Calculated properties

hybrid DFT (HSE06) gives Li_i in monoclinic arsenic telluride a distance from the Li atom to its nearest neighbour, As (charge +1) of 2.67 Å.